(101)-oriented α-cristobalite SiO2 with 4.9 single surface silanol groups per square nanometer, etch step (*O)SiF3 + HCOOH(g) → *OH + SiF3(OCHO)(g) (HCOOH breaking the last Si-O back bond; once the site has reacted with 2 HF), in-plane cell area of 1.63 nm² by HSE06-D3(BJ)//r2SCAN+rVV10 (remark: not checked against measurements) => adsorption energy of the pre-reaction complex (negative if exothermic) -0.72 eV, overall reaction energy (isolated reactants to isolated products) 0.60 eV, reaction energy from separated reactants to separated products at the most favorable site found 0.52 eV, reaction energy from separated reactants to adsorbed products -0.08 eV, E_des of the gaseous product 0.68 eV
(2×1) dimer reconstruction of silicon (100) bearing one chemisorbed hydrogen atom on each dimer atom, reaction Si-H* + SiH2(NHtBu)2 → Si-NHtBu* + SiH3(NHtBu) (ligand's swap with surface hydrogen), simulation cell of area 1.18 nm² by RPBE//r2SCAN+rVV10 (remark: not checked against measurements) => energy of adsorption of the unreacted species (exothermic taken as negative) 0.38 eV, overall reaction energy ΔE (isolated reactants → isolated products) 0.53 eV, reaction energy from isolated reactants to adsorbed products (before desorption) 0.72 eV, ΔE_des (gaseous product) -0.20 eV